crystal; space group; theory; result
GaIn3La12; No. 123; DFT (r2SCAN); "electrons per atom (filled shells, In 5p) 2.1; band centre from the Fermi level (filled shells, In 5p) -1.20 eV; electrons per atom (filled shells, Ga 4s) 1.2; band centre from the Fermi level (filled shells, Ga 4s) -5.63 eV; electrons per atom (filled shells, Ga 4p) 2.1; band centre from the Fermi level (filled shells, Ga 4p) -1.18 eV"
C42H22N8O2; C2; r²SCAN+rVV10; "electrons per atom (filled shells, N 2p) 3.4; band centre from the valence band top (filled shells, N 2p) -4.61 eV"
In3Au4MgBa2; No. 115; DFT (r2SCAN); "electrons per atom (filled shells, Ba 5p) 6.0; band centre from the Fermi level (filled shells, Ba 5p) -13.88 eV; electrons per atom (filled shells, Au 5d) 9.7; band centre from the Fermi level (filled shells, Au 5d) -4.71 eV; electrons per atom (filled shells, In 5s) 1.5; band centre from the Fermi level (filled shells, In 5s) -5.45 eV"
Mn5TiO12; C2/m; r²SCAN+U+rVV10; "electrons per atom (filled shells, Mn 3d) 4.8; band centre from the valence band top (filled shells, Mn 3d) -3.82 eV; electrons per atom (filled shells, Ti 3d) 1.9; band centre from the valence band top (filled shells, Ti 3d) -3.47 eV; electrons per atom (filled shells, O 2p) 4.8; band centre from the valence band top (filled shells, O 2p) -2.78 eV"
La3RhSn; Pnma; DFT (r2SCAN); "electrons per atom (filled shells, Sn 5s) 1.4; band centre from the Fermi level (filled shells, Sn 5s) -6.91 eV; electrons per atom (filled shells, Sn 5p) 3.0; band centre from the Fermi level (filled shells, Sn 5p) -1.49 eV"
Pt5MgTe; No. 123; DFT (r2SCAN); "electrons per atom (filled shells, Pt 5d) 9.1; band centre from the Fermi level (filled shells, Pt 5d) -3.48 eV; electrons per atom (filled shells, Te 5s) 1.7; band centre from the Fermi level (filled shells, Te 5s) -13.44 eV; electrons per atom (filled shells, Te 5p) 4.0; band centre from the Fermi level (filled shells, Te 5p) -5.77 eV"
FeScGe2; No. 55; DFT (r2SCAN); "electrons per atom (filled shells, Ge 4p) 3.0; band centre from the Fermi level (filled shells, Ge 4p) -3.44 eV"
C4H4N6S2; No. 15; r²SCAN+rVV10; "electrons per atom (filled shells, C 2p) 2.3; band centre from the valence band top (filled shells, C 2p) -4.89 eV; electrons per atom (filled shells, H 1s) 0.6; band centre from the valence band top (filled shells, H 1s) -7.23 eV; electrons per atom (filled shells, N 2p) 3.5; band centre from the valence band top (filled shells, N 2p) -4.21 eV"
CoNiSe4; No. 12; r²SCAN+rVV10; "electrons per atom (filled shells, Ni 3d) 8.6; band centre from the Fermi level (filled shells, Ni 3d) -2.70 eV; electrons per atom (filled shells, Co 3d) 7.7; band centre from the Fermi level (filled shells, Co 3d) -1.74 eV; electrons per atom (filled shells, Se 4p) 4.3; band centre from the Fermi level (filled shells, Se 4p) -3.54 eV"
AlInTl2F6; No. 148; DFT (r2SCAN); "electrons per atom (filled shells, In 5p) 0.5; band centre from the valence band top (filled shells, In 5p) -4.64 eV; electrons per atom (filled shells, Al 3p) 0.5; band centre from the valence band top (filled shells, Al 3p) -5.38 eV; electrons per atom (filled shells, F 2p) 5.6; band centre from the valence band top (filled shells, F 2p) -4.06 eV"
Bi2Ba2KO7; No. 107; DFT (r2SCAN); "electrons per atom (filled shells, Bi 6p) 1.1; band centre from the Fermi level (filled shells, Bi 6p) -5.24 eV; electrons per atom (filled shells, O 2p) 5.1; band centre from the Fermi level (filled shells, O 2p) -3.18 eV"
Li2PtI6; R-3; r²SCAN+rVV10; "electrons per atom (filled shells, Pt 5d) 8.7; band centre from the valence band top (filled shells, Pt 5d) -3.56 eV; electrons per atom (filled shells, I 5p) 5.3; band centre from the valence band top (filled shells, I 5p) -1.76 eV"
Tc2ZnSr3O9; No. 164; DFT (r2SCAN); "electrons per atom (filled shells, Zn 3d) 9.9; band centre from the valence band top (filled shells, Zn 3d) -5.58 eV; electrons per atom (filled shells, Tc 4d) 4.6; band centre from the valence band top (filled shells, Tc 4d) -4.74 eV; electrons per atom (filled shells, O 2p) 5.1; band centre from the valence band top (filled shells, O 2p) -3.97 eV"
C14H17BF2N4; P-1; r²SCAN+rVV10; "electrons per atom (filled shells, C 2p) 2.8; band centre from the valence band top (filled shells, C 2p) -5.76 eV; electrons per atom (filled shells, H 1s) 0.7; band centre from the valence band top (filled shells, H 1s) -6.29 eV; electrons per atom (filled shells, B 2p) 1.1; band centre from the valence band top (filled shells, B 2p) -7.87 eV"
Pd2RhSe4; P-1; DFT (r2SCAN); "electrons per atom (filled shells, Pd 4d) 8.9; band centre from the Fermi level (filled shells, Pd 4d) -3.39 eV; electrons per atom (filled shells, Rh 4d) 8.0; band centre from the Fermi level (filled shells, Rh 4d) -2.87 eV; electrons per atom (filled shells, Se 4p) 4.3; band centre from the Fermi level (filled shells, Se 4p) -3.95 eV"
Na7Y2P7O24; No. 13; DFT (r2SCAN); "electrons per atom (filled shells, Y 4d) 1.1; band centre from the valence band top (filled shells, Y 4d) -3.31 eV; electrons per atom (filled shells, P 3p) 1.1; band centre from the valence band top (filled shells, P 3p) -5.00 eV; electrons per atom (filled shells, O 2p) 5.0; band centre from the valence band top (filled shells, O 2p) -2.58 eV"
SrInF5; C2/c; DFT (r2SCAN); "electrons per atom (filled shells, In 5s) 0.4; band centre from the valence band top (filled shells, In 5s) -3.89 eV; electrons per atom (filled shells, In 5p) 0.5; band centre from the valence band top (filled shells, In 5p) -2.13 eV; electrons per atom (filled shells, F 2p) 5.7; band centre from the valence band top (filled shells, F 2p) -1.05 eV"
SrCa2Pd8Pt; R-3m; DFT (r2SCAN); "electrons per atom (filled shells, Pd 4d) 9.4; band centre from the Fermi level (filled shells, Pd 4d) -2.59 eV; electrons per atom (filled shells, Pt 5d) 9.2; band centre from the Fermi level (filled shells, Pt 5d) -3.08 eV"
Fe2Na4K2O5; No. 136; r²SCAN+U; "electrons per atom (filled shells, K 3p) 6.0; band centre from the valence band top (filled shells, K 3p) -14.01 eV; electrons per atom (filled shells, Fe 3d) 6.1; band centre from the valence band top (filled shells, Fe 3d) -3.21 eV; electrons per atom (filled shells, O 2p) 5.3; band centre from the valence band top (filled shells, O 2p) -2.14 eV"
PbAsO2Cl; P212121; DFT (r2SCAN); "electrons per atom (filled shells, As 4p) 1.7; band centre from the valence band top (filled shells, As 4p) -3.64 eV; electrons per atom (filled shells, O 2p) 4.9; band centre from the valence band top (filled shells, O 2p) -3.08 eV; electrons per atom (filled shells, Cl 3p) 5.5; band centre from the valence band top (filled shells, Cl 3p) -1.56 eV"
Y4Pt3; R-3; DFT (r2SCAN); "electrons per atom (filled shells, Y 4d) 2.0; band centre from the Fermi level (filled shells, Y 4d) -2.60 eV; electrons per atom (filled shells, Pt 5d) 9.0; band centre from the Fermi level (filled shells, Pt 5d) -3.60 eV"
Ga3RuHo; No. 221; DFT (r2SCAN); "electrons per atom (filled shells, Ga 4p) 2.0; band centre from the Fermi level (filled shells, Ga 4p) -3.28 eV"
Cs2TlPu3O12; C2/m; r²SCAN+U; "electrons per atom (filled shells, Cs 5p) 5.9; band centre from the valence band top (filled shells, Cs 5p) -7.04 eV; electrons per atom (filled shells, Tl 6s) 0.9; band centre from the valence band top (filled shells, Tl 6s) -5.19 eV; electrons per atom (filled shells, Tl 6p) 0.6; band centre from the valence band top (filled shells, Tl 6p) -3.40 eV"
Gd3NbO7; Pc; DFT (r2SCAN); "electrons per atom (filled shells, O 2p) 4.9; band centre from the valence band top (filled shells, O 2p) -2.22 eV"
CsRbMnCl4; P21/m; r²SCAN+U+rVV10; "electrons per atom (filled shells, Cs 5p) 6.0; band centre from the valence band top (filled shells, Cs 5p) -6.78 eV; electrons per atom (filled shells, Rb 4p) 6.0; band centre from the valence band top (filled shells, Rb 4p) -9.43 eV; electrons per atom (filled shells, Mn 3d) 5.2; band centre from the valence band top (filled shells, Mn 3d) -2.53 eV"
MnBaP2O7; No. 2; r²SCAN+U; "electrons per atom (filled shells, O 2p) 5.1; band centre from the valence band top (filled shells, O 2p) -3.83 eV"
SnGaRhNiLa; No. 129; DFT (r2SCAN); "electrons per atom (filled shells, Rh 4d) 8.5; band centre from the Fermi level (filled shells, Rh 4d) -2.45 eV; electrons per atom (filled shells, Ga 4s) 1.2; band centre from the Fermi level (filled shells, Ga 4s) -6.76 eV; electrons per atom (filled shells, Ga 4p) 1.9; band centre from the Fermi level (filled shells, Ga 4p) -3.06 eV"
AuPd2Ba2; No. 12; DFT (r2SCAN); "electrons per atom (filled shells, Ba 5p) 6.0; band centre from the Fermi level (filled shells, Ba 5p) -13.67 eV; electrons per atom (filled shells, Pd 4d) 9.6; band centre from the Fermi level (filled shells, Pd 4d) -2.21 eV; electrons per atom (filled shells, Au 5d) 9.8; band centre from the Fermi level (filled shells, Au 5d) -4.45 eV"
Co5Cr; No. 12; DFT (r2SCAN); "electrons per atom (filled shells, Cr 3d) 5.0; band centre from the Fermi level (filled shells, Cr 3d) -2.89 eV; electrons per atom (filled shells, Co 3d) 7.8; band centre from the Fermi level (filled shells, Co 3d) -2.91 eV"
AuNb2Ta; No. 99; DFT (r2SCAN); "electrons per atom (filled shells, Ta 5d) 3.9; band centre from the Fermi level (filled shells, Ta 5d) -2.16 eV; electrons per atom (filled shells, Nb 4d) 4.3; band centre from the Fermi level (filled shells, Nb 4d) -1.95 eV; electrons per atom (filled shells, Au 5d) 9.5; band centre from the Fermi level (filled shells, Au 5d) -5.44 eV"
Mn2La2O7; No. 227; r²SCAN+U; "electrons per atom (filled shells, O 2p) 4.8; band centre from the valence band top (filled shells, O 2p) -2.01 eV"
AgPt4Ca2Ge3; No. 115; DFT (r2SCAN); "electrons per atom (filled shells, Ge 4p) 3.1; band centre from the Fermi level (filled shells, Ge 4p) -3.95 eV"